Calculated properties

BeCo2Si [P4/mmm] was studied in PET-OMat-S (machine-learned potential), where its lowest optical-branch frequency at the BZ center (negative for an imaginary mode) equals 187.8 1/cm.
La$_4$In$_5$Te$_{13}$ [Pbam, no. 55] was studied in DFT (PBEsol), where its lowest optical-branch frequency at the BZ center (negative for an imaginary mode) equals -32.90 1/cm.
Within DFT (r2SCAN), a sheet of WMoS3Se is found to have a lowest optical-branch frequency at the BZ center (negative for an imaginary mode) of 127.4 1/cm.
Within DFT (PBEsol), InNi$_2$Al [P4/mmm, no. 123] is found to have a lowest optical-branch frequency at the BZ center (negative for an imaginary mode) of 124.0 1/cm.
Within PET-OMat-S (machine-learned potential), SnSi$_6$C$_7$ [Imm2, no. 44] is found to have a lowest optical-branch frequency at the BZ center (negative for an imaginary mode) of 126.8 1/cm.
Within MACE-MPA-0 (machine-learned potential), BeAg₂GeTe₃S [P1, No. 1] is found to have a lowest optical-branch frequency at the BZ center (negative for an imaginary mode) of 34.08 1/cm.
Within PET-OMat-S (machine-learned potential), LaCsSeTe [R3m, no. 160] is found to have a lowest optical-branch frequency at the BZ center (negative for an imaginary mode) of 47.10 1/cm.
Within HSE06+D3, C$_4$Cl$_3$CoO$_4$Si [R3, no. 146] is found to have a lowest optical-branch frequency at the BZ center (negative for an imaginary mode) of 48.54 1/cm.
Sr$_2$FePtO$_6$ [R$\bar{3}$, no. 148] was studied in SevenNet-0 (machine-learned potential), where its lowest optical-branch frequency at the BZ center (negative for an imaginary mode) equals 50.79 1/cm.
Within DFT (PBEsol), AgGa$_2$S$_3$I [Cm, no. 8] is found to have a lowest optical-branch frequency at the BZ center (negative for an imaginary mode) of 25.49 1/cm.
KGdSeS [P2/m, no. 10] was studied in DFT (r2SCAN), where its lowest optical-branch frequency at the BZ center (negative for an imaginary mode) equals 67.02 1/cm.
Within DFT-LDA, Mn$_2$GeBr$_6$ [P$\bar{3}$1m, no. 162] is found to have a lowest optical-branch frequency at the BZ center (negative for an imaginary mode) of 50.08 1/cm.
RhCu$_5$ [P$\bar{3}$m1, no. 164] was studied in MACE-MPA-0 (machine-learned potential), where its lowest optical-branch frequency at the BZ center (negative for an imaginary mode) equals 55.77 1/cm.
Within MACE-MPA-0 (machine-learned potential), Ta$_4$FeZn [P4/mmm, no. 123] is found to have a lowest optical-branch frequency at the BZ center (negative for an imaginary mode) of 42.31 1/cm.
Within MACE-MPA-0 (machine-learned potential), CaLa$_2$RhO$_6$ [R$\bar{3}$, no. 148] is found to have a lowest optical-branch frequency at the BZ center (negative for an imaginary mode) of 87.24 1/cm.
Hg$_2$Zn$_2$SeTe$_3$ [P$\bar{4}$m2, no. 115] was studied in Stillinger-Weber (force field), where its lowest optical-branch frequency at the BZ center (negative for an imaginary mode) equals 42.46 1/cm.